DFT results

Task: estimate the hybrid DFT (HSE06) result for LaCd2SbO6 in #146.
Answer: ΔH_f -1.8 eV atom⁻¹

Q: What does DFT (r2SCAN) give for Ba4Pd3P5 in #146?
A: The ΔH_f is -1.0 eV atom⁻¹.

Task: estimate the DFT (r2SCAN) result for K2Pb2Se3 in R3.
Answer: ΔH_f -1.0 eV atom⁻¹

Q: What does hybrid DFT (HSE06) give for Li4BeP2 in #160?
A: The ΔH_f is -0.6 eV atom⁻¹.

Task: estimate the DFT (PBEsol) result for CaTiO3 in #161.
Answer: ΔH_f -3.2 eV atom⁻¹
Experimentally, CaTiO3 (Pnma) has a formation enthalpy of -1660.6 kJ/mol (298 K).

Q: What does DFT (r2SCAN) give for kesterite Cu2ZnGeSe4?
A: The ΔH_f is -0.4 eV atom⁻¹.

Task: estimate the hybrid DFT (HSE06) result for defect chalcopyrite Hg2SnSe4 in #82.
Answer: ΔH_f -0.4 eV atom⁻¹

Task: estimate the DFT (r2SCAN) result for CsAc2CuSeS3 in #63.
Answer: ΔH_f -1.9 eV atom⁻¹

Q: What does DFT (r2SCAN) give for MgCo2B2 in #65?
A: The ΔH_f is -0.2 eV atom⁻¹.

Task: estimate the DFT (r2SCAN) result for Li3(CN2)(N3) in #67.
Answer: ΔH_f -0.5 eV atom⁻¹

Task: estimate the r²SCAN+D4 result for NbO2Br in Ama2.
Answer: ΔH_f -2.4 eV atom⁻¹

Task: estimate the DFT (r2SCAN) result for BaSmNi2O6 in #123.
Answer: ΔH_f -2.1 eV atom⁻¹

Q: What does DFT (r2SCAN) give for Cu8Zn9NiS18 in #157?
A: The ΔH_f is -0.6 eV atom⁻¹.

Q: What does r²SCAN+rVV10 give for RbInSi2S6 in #1?
A: The ΔH_f is -1.0 eV atom⁻¹.

Task: estimate the r²SCAN+rVV10 result for GeBrF in #62.
Answer: ΔH_f -1.3 eV atom⁻¹

Q: What does DFT (PBEsol) give for K3TiPt2 in #164?
A: The ΔH_f is -0.2 eV atom⁻¹.

Q: What does r²SCAN+rVV10 give for InTeBr in #14?
A: The ΔH_f is -0.7 eV atom⁻¹.

Q: What does DFT (PBE) give for Re2Cu in #194?
A: The ΔH_f is 0.2 eV atom⁻¹.

Q: What does hybrid DFT (HSE06) give for Rb2CuTaS4 in Fddd?
A: The ΔH_f is -1.2 eV atom⁻¹.

Task: estimate the hybrid DFT (HSE06) result for CdTeO4 in #13.
Answer: ΔH_f -1.0 eV atom⁻¹

Task: estimate the DFT (r2SCAN) result for Th4SbTe3 in Pm-3m.
Answer: ΔH_f -1.2 eV atom⁻¹

Q: What does r²SCAN+rVV10 give for K4BaP2 in R3m?
A: The ΔH_f is -0.6 eV atom⁻¹.

Q: What does DFT (r2SCAN) give for ordered Ba0.75Sr0.25Sn0.75Si0.25 in #44?
A: The ΔH_f is -0.7 eV atom⁻¹.

Q: What does DFT (r2SCAN) give for Y5RuGa in #2?
A: The ΔH_f is -0.4 eV atom⁻¹.

Q: What does r²SCAN+D4 give for Ga4P3SCl in Pca21?
A: The ΔH_f is -0.7 eV atom⁻¹.

Task: estimate the DFT (PBEsol) result for NiGeSe in #216.
Answer: ΔH_f -0.2 eV atom⁻¹

Q: What does DFT (r2SCAN) give for MgPH in Ama2?
A: The ΔH_f is -0.4 eV atom⁻¹.

Q: What does HSE06+D3 give for BaSnS3 in #62?
A: The ΔH_f is -1.4 eV atom⁻¹.

Task: estimate the r²SCAN+rVV10 result for Sr3Pd2O5 in #71.
Answer: ΔH_f -2.2 eV atom⁻¹

Task: estimate the DFT (r2SCAN) result for ZrSiSe in #129.
Answer: ΔH_f -1.2 eV atom⁻¹

Task: estimate the r²SCAN+rVV10 result for K2SnTe3 in #36.
Answer: ΔH_f -0.7 eV atom⁻¹

Task: estimate the DFT (r2SCAN) result for Zn2Al2O5 in #4.
Answer: ΔH_f -2.5 eV atom⁻¹